Calculated properties

| compound | system | functional | remark | result |
|---|---|---|---|---|
| bare (110) face of tungsten | reaction Hf(NMe2)4 → C8H23HfN4* + H* (by C-H scission; Hf(NMe2)4 = tetrakis(dimethylamido)hafnium) at a full inhibitor layer of (3-aminopropyl)triethoxysilane (bound by APTES → SiC7H18NO2* + C2H5O*; 1.3 per nm²), less one molecule per cell,, lateral cell area: 1.48 nm² | optB88-vdW//r2SCAN+rVV10 | not checked against measurements | reaction energy from the separated reactants to the adsorbed products -2.64 eV |
| amorphous WO3 surface bearing 4.1 OH groups per square nanometer, a model of the native oxide on W metal | reaction [C2H3O2]* + MoCl5 → Cl* + [C2H3O2]MoCl4 at a full inhibitor layer of acetic acid (bound by AcOH + OH* → C2H3O2* + H2O; 3.4 per nm²), 1.46 nm² supercell, gas pressure 10 Pa | transition-state theory on optB88-vdW//r2SCAN+rVV10 | not checked against measurements; from a constrained structure, not a true saddle; one patch of a glass that a learned potential made; with estimated vibrations | log k (base 10, k in s⁻¹) for the surface reaction from the adsorbed state at 400 °C -1.0 |
| (2×1)-O/Mo(110) with 1/2 ML of O at 3-fold sites | reaction [C4H9S]* + Hf(NMe2)4 → NMe2* + [C4H9S]Hf(NMe2)3 (Hf(NMe2)4 = tetrakis(dimethylamido)hafnium) at a full inhibitor layer of butanethiol (bound by BuSH → C4H9S* + ½ H2; 5.0 per nm²), 1.82 nm² supercell, gas pressure 10 Pa | transition-state theory on optB88-vdW//r2SCAN+rVV10 | not checked against measurements; from a constrained structure, not a true saddle; with estimated vibrations | activation energy of the reaction from the adsorbed state, from the local Arrhenius slope at 250 °C 3.50 eV; log k (base 10, k in s⁻¹) for the surface reaction from the adsorbed state at 250 °C -26.0; lg of the reactive collision probability at the surface at 250 °C -37.1 |
| wurtzite-structure (B4) CoO(0001) with 5.7 bridging OH per nm², standing in for the native oxide of cobalt | HfCl4 adsorbed on a full inhibitor layer of butanethiol (bound by BuSH + OH* → C4H9S* + H2O; 5.7 per nm²), less one molecule per cell,, 1.40 nm² supercell, gas pressure 10 Pa | transition-state theory on optB88-vdW//r2SCAN+rVV10 | not checked against measurements; this method nearly closes the oxide's gap; with estimated vibrations | log10 θ_mol,eq (fractional, non-reactive) at 250 °C -5.7 |
| bare (0001) face of ruthenium | reaction MeSO3H → O3SMe* + H* (by O-H scission; MeSO3H = methanesulfonic acid), 1.01 nm² supercell, gas pressure 10 Pa | transition-state theory on rev-vdW-DF2//r2SCAN+rVV10 | this method missed its lab check on sticking probabilities; a lower, reacted state exists | lg(r_net / s⁻¹) per site, competing pathways excluded, T = 150 °C 4.4; lg(r_net / s⁻¹) per site, competing pathways excluded, T = 250 °C 4.4; lg(r_net / s⁻¹) per site, competing pathways excluded, T = 350 °C 4.3; lg(r_net / s⁻¹) per site, competing pathways excluded, T = 450 °C 4.3 |
| bare cubic TaN(100), distorted | reaction MoO2(acac)2 → C10H13MoO6* + H* (by C-H scission, with the H going to the surface's N; MoO2(acac)2 = bis(acetylacetonato)dioxomolybdenum), lateral cell area: 1.54 nm² | rev-vdW-DF2//r2SCAN+rVV10 | r2SCAN+rVV10 missed its lab check on barriers; a structure isn't fully relaxed; crowded by its periodic images; its electronic state is in doubt; other bonds change too; the ideal slab's distortion is peculiar to this cell | ΔE_TS (vs. separated reactants) -6.07 eV |
| bare (111) face of platinum | reaction MoCl5 → MoCl4* + Cl* at a full inhibitor layer of butanethiol (bound by BuSH → C4H9S* + ½ H2; 5.4 per nm²), 1.67 nm² supercell, gas pressure 10 Pa | transition-state theory on r2SCAN+rVV10 | not checked against measurements; an unconfirmed saddle; each molecule is taken to wait as the bound ion; includes a rearrangement of the surface; the adsorbed precursor is ionized, so this holds only at about one per cell; the inhibitors move aside, over an unknown barrier; the product can fall back, so it assumes a further step that takes 1 s; with estimated vibrations | lg(r_net / s⁻¹) per site, competing pathways excluded, T = 250 °C -17.9; lg(r_net / s⁻¹) per site, competing pathways excluded, T = 400 °C -16.8; lg(r_net / s⁻¹) per site, competing pathways excluded, T = 550 °C -16.2 |
| CoSi2(111) (bare, Si-Co-Si termination) | MoO2Cl2 adsorbed on a full inhibitor layer of aniline (bound by aniline → C6H6N* + H*; 3.6 per nm²), 1.10 nm² supercell, gas pressure 10 Pa | transition-state theory on optB88-vdW//r2SCAN+rVV10 | not checked against measurements; with estimated vibrations | log10 θ_mol,eq (fractional, non-reactive) at 400 °C -7.9 |
| clean NiAl (110) facet | MoO2Cl2 adsorbed on a full inhibitor layer of aniline (bound by aniline → C6H6N* + ½ H2; 4.3 per nm²), 0.92 nm² supercell, gas pressure 10 Pa | transition-state theory on rev-vdW-DF2//r2SCAN+rVV10 | not checked against measurements; it binds more strongly between the inhibitors; rates may be too high at low temperature; with estimated vibrations | log10 θ_mol,eq (fractional, non-reactive) at 400 °C -10.8 |
| Si(100)(2×1) saturated with one OH/H pair per dimer (all OH on one side of the row) | reaction Si-H* + MoCl5 → Si-MoCl4* + HCl, lateral cell area: 1.18 nm² | HSE06-D3(BJ)//r2SCAN+rVV10 | r2SCAN+rVV10 missed its lab check on barriers; a lower path may exist; its electronic state is in doubt | ΔE_TS (vs. separated reactants) -0.40 eV |
| TiN(111), with a full layer of NH in the places of the next N | reaction N-H* + HfCp(NMe2)3 → N-Hf(C5H5)(NMe2)2* + HNMe2 (HfCp(NMe2)3 = (cyclopentadienyl)tris(dimethylamido)hafnium), 0.93 nm² cell, gas at 10 Pa | transition-state theory on r2SCAN+rVV10 | this method missed its lab check on sticking probabilities; a higher saddle may lie on the way; crowded by its periodic images; the saddle covers only part of the step | activation energy of the reaction from the adsorbed state, from the local Arrhenius slope at 250 °C 1.69 eV; log10 of the first-order pre-exponential factor for reaction of the adsorbed species in s⁻¹ at 250 °C 9.9; log k (base 10, k in s⁻¹) for the surface reaction from the adsorbed state at 250 °C -6.3; common logarithm of the rate coefficient for the reverse process (per second) at 250 °C 9.8; lg of the reactive collision probability at the surface at 250 °C -17.6 |
| monoclinic HfO2(001) (aminated, bridging NH2: 3.8 nm⁻², bridging OH: 3.8 nm⁻²) | MoO2Cl2 adsorbed on a full inhibitor layer of aniline (bound by aniline + NH2* → C6H6N* + NH3; 3.8 per nm²), lateral cell area: 1.06 nm² | transition-state theory on HSE06-D3(BJ)//r2SCAN+rVV10 | not checked against measurements; the slab has a lower form; with estimated vibrations | E_a(molecular desorption, 400 °C) in the Arrhenius rate law 0.58 eV; log10 of the first-order rate constant for molecular desorption in s⁻¹ at 250 °C 10.8; log10 of the first-order rate constant for molecular desorption in s⁻¹ at 400 °C 12.1; log10 of the first-order rate constant for molecular desorption in s⁻¹ at 550 °C 12.9 |
| a-SiO2 with a surface OH coverage of 4.1 per nm² | (cyclopentadienyl)tris(dimethylamido)zirconium adsorbed on a full inhibitor layer of (dimethylamino)trimethylsilane (bound by SiMe3(NMe2) + H* → SiC3H9* + C2H7N; 2.8 per nm²), less one molecule per cell,, lateral cell area: 1.45 nm² | r2SCAN+rVV10 | one patch of a glass that a learned potential made; the slab has a lower form | shortest distance from the molecule's H to the surface's O 2.23 Å; h(Zr) of the precursor above the uppermost heavy atom of the unperturbed layer 2.0 Å; net Bader charge of the adsorbed molecule 0.01 e |
| native oxide of molybdenum, modeled as amorphous MoO3 with 4.1 OH per nm² | reaction MoCl5 → MoCl4* + Cl* at a full inhibitor layer of butylphosphonic acid (bound by BuPO3H2 + OH* → PC4H10O3* + H2O; 3.4 per nm²), lateral cell area: 1.46 nm² | optB88-vdW//r2SCAN+rVV10 | not checked against measurements; a product has no bond to the surface, and might desorb; a surface atom is drawn up, over an unknown barrier; may be too low, as electrons probably enter the slab's coarsely sampled conduction band; one patch of a glass that a learned potential made | reaction energy from the separated reactants to the adsorbed products -1.76 eV |
| amorphous Si3N4 with F and NH surface densities of 4.3 and 4.3 nm⁻², respectively | reaction F* + Hf(MeCp)2Me(OMe) → OMe* + Hf(MeCp)2MeF (Hf(MeCp)2Me(OMe) = methoxo(methyl)bis(methylcyclopentadienyl)hafnium), 1.16 nm² supercell, gas pressure 10 Pa | transition-state theory on r2SCAN+rVV10 | this method missed its lab check on sticking probabilities; a higher saddle may lie on the way; its edge-sharing tetrahedra may be unusually reactive; one patch of a glass that a learned potential made; the slab has a lower form | log10 of the first-order pre-exponential factor for reaction of the adsorbed species in s⁻¹ at 250 °C 10.3; log k (base 10, k in s⁻¹) for the surface reaction from the adsorbed state at 250 °C -0.4 |
| bare (111) face of copper | reaction Ru(EtCp)(NC4H4) → C11H12NRu* + H* (by C-H scission; Ru(EtCp)(NC4H4) = (ethylcyclopentadienyl)(pyrrolyl)ruthenium) at a full inhibitor layer of butanethiol (bound by BuSH → C4H9S* + ½ H2; 6.1 per nm²), 1.48 nm² supercell, gas pressure 10 Pa | transition-state theory on optB88-vdW//r2SCAN+rVV10 | not checked against measurements; a surface atom is drawn up, over an unknown barrier; from a constrained structure, not a true saddle; the final products' energy is unknown; with estimated vibrations | lg(r_net / s⁻¹) per site, competing pathways excluded, T = 150 °C -45.4; lg(r_net / s⁻¹) per site, competing pathways excluded, T = 250 °C -36.8; lg(r_net / s⁻¹) per site, competing pathways excluded, T = 350 °C -30.9 |
| Si0.5Ge0.5(100)-(2×1) with the dangling bond of each dimer atom saturated by one H | reaction Ge-H* + Ru(tmm)(CO)3 → Ge-Ru(CO)3(tmm·H)* (Ru(tmm)(CO)3 = tricarbonyl(trimethylenemethane)ruthenium), 1.22 nm² supercell, gas pressure 10 Pa | transition-state theory on optB88-vdW//r2SCAN+rVV10 | r2SCAN+rVV10 missed its lab check on sticking probabilities; a higher saddle may lie on the way; an unconfirmed saddle; from a constrained structure, not a true saddle; one random arrangement of the alloy | lg(r_net / s⁻¹) per site, competing pathways excluded, T = 150 °C -10.1; lg(r_net / s⁻¹) per site, competing pathways excluded, T = 250 °C -8.1; lg(r_net / s⁻¹) per site, competing pathways excluded, T = 350 °C -6.7; lg(r_net / s⁻¹) per site, competing pathways excluded, T = 450 °C -6.7 |
| hydroxylated wurtzite ZnO(0001), with 5.6 bridging OH per nm² | reaction O-H* + Ru(EtCp)2 → O-Ru(EtCp)* + EtCpH (Ru(EtCp)2 = bis(ethylcyclopentadienyl)ruthenium) at a full inhibitor layer of (dimethylamino)trimethylsilane (bound by SiMe3(NMe2) + H* → SiC3H9* + C2H7N; 2.8 per nm²), less one molecule per cell,, 1.44 nm² cell | r2SCAN+rVV10 | not checked against measurements; the polar slab has an unscreened field | reaction energy from the separated reactants to the adsorbed products 0.98 eV |
| SiC (4H polytype, (0001) surface, one H bound to each top Si) | MoF6 adsorbed, 0.98 nm² supercell, gas pressure 10 Pa | transition-state theory on HSE06-D3(BJ)//r2SCAN+rVV10 | not checked against measurements; an electron probably moves on adsorption; on the hexagonally stacked one of this polytype's two terraces | log10 θ_mol,eq (fractional, non-reactive) at 250 °C -9.0 |
| a-Al2O3 with a surface OH coverage of 7.2 per nm² | reaction WOCl4 → WOCl3* + Cl* at a full inhibitor layer of aniline (bound by aniline + OH* → C6H6N* + H2O; 4.5 per nm²), less one molecule per cell,, 1.11 nm² supercell, gas pressure 10 Pa | transition-state theory on optB88-vdW//r2SCAN+rVV10 | not checked against measurements; from a constrained structure, not a true saddle; one patch of a glass that a learned potential made; the slab has a lower form; with estimated vibrations | log k (base 10, k in s⁻¹) for the surface reaction from the adsorbed state at 400 °C -4.6 |
| bare Ta(110) | reaction Ru(EtCp)2 → C14H17Ru* + H* (by C-H scission; Ru(EtCp)2 = bis(ethylcyclopentadienyl)ruthenium), 1.23 nm² cell | RPBE//r2SCAN+rVV10 | r2SCAN+rVV10 missed its lab check on barriers; the adsorbed molecule has a nearly broken bond | transition-state energy relative to the adsorbed state 0.93 eV |
| amorphous Ta2O5 with 4.7 OH per nm² after RuCpEt(CO)2 chemisorption by O-H* + RuCpEt(CO)2 → O-Ru(C5H5)(CO)2* + C2H6 | reaction Ru(C5H5)(CO)2* + H2 → RuH(CO)2* + CpH, 1.27 nm² supercell, gas pressure 10 Pa | transition-state theory on ωB97M-V//r2SCAN+rVV10 | not checked against measurements; a higher saddle may lie on the way; one patch of a glass that a learned potential made; other bonds change too; the slab has a lower form | lg(r_net / s⁻¹) per site, competing pathways excluded, T = 150 °C -13.1; lg(r_net / s⁻¹) per site, competing pathways excluded, T = 250 °C -10.2; lg(r_net / s⁻¹) per site, competing pathways excluded, T = 350 °C -8.2; lg(r_net / s⁻¹) per site, competing pathways excluded, T = 450 °C -6.8 |
| AlN(0001), with NH2 on three in four of the top Al atoms and NH3 on the rest, carrying the product of Mo(cht)(CO)3 → Mo(cht)(CO)2* + CO | reaction Mo(cht)(CO)2* + H2 → Mo(cht)(CO)2(H2) (which leaves the surface), lateral cell area: 1.00 nm² | optB88-vdW//r2SCAN+rVV10 | not checked against measurements; a higher saddle may lie on the way; an unconfirmed saddle; the polar slab has an unscreened field | transition-state energy relative to the adsorbed state 0.67 eV; ΔE_TS (vs. separated reactants) 0.55 eV |
| bare (111) face of rhodium | tetrakis(dimethylamido)hafnium adsorbed on a full inhibitor layer of (dimethylamino)trimethylsilane (bound by SiMe3(NMe2) → SiC5H14N* + ½ H2; 2.0 per nm²), lateral cell area: 0.99 nm² | transition-state theory on r2SCAN+rVV10 | not checked against measurements; r2SCAN+rVV10's magnetism here may be an artefact; with estimated vibrations | E_a(molecular desorption, 250 °C) in the Arrhenius rate law 0.91 eV; log10 of the pre-exponential for desorption of the adsorbed molecule without reaction, in s⁻¹, at 250 °C 19.1; log10 of the first-order rate constant for molecular desorption in s⁻¹ at 150 °C 8.2; log10 of the first-order rate constant for molecular desorption in s⁻¹ at 250 °C 10.3; log10 of the first-order rate constant for molecular desorption in s⁻¹ at 350 °C 11.7 |
| bare TiN(100) versus amorphous Si3N4 with 4.3 NH2 and 4.3 NH per nm² | initial uptake of TiBr4 with no inhibitor, precursor at 10 Pa | transition-state theory on optB88-vdW//r2SCAN+rVV10 (no better than guessing on published processes) | r2SCAN+rVV10 missed its lab check on sticking probabilities; first steps on ideal surfaces, not a film's selectivity; one patch of a glass that a learned potential made; the slab has a lower form; this approach missed its lab check on selectivity; uptake on TiN(100) may be too high | log10 of the uptake rate on TiN(100) over that on Si3N4 at 250 °C 0.0; log10 of the uptake rate on TiN(100) over that on Si3N4 at 400 °C 0.5; log10 of the uptake rate on TiN(100) over that on Si3N4 at 550 °C 1.1 |
| native-oxide model for ruthenium consisting of a disordered RuO2 layer on Ru(0001) with 3.8 OH per square nanometre | reaction HfCp(OMe)3 → Hf(C5H5)(OMe)2* + OMe* (HfCp(OMe)3 = (cyclopentadienyl)trimethoxohafnium), lateral cell area: 1.57 nm² | r2SCAN+rVV10 | this method missed its lab check on barriers; one patch of a glass that a learned potential made; the saddle may be that of another motion | ΔE_TS (vs. separated reactants) -0.98 eV |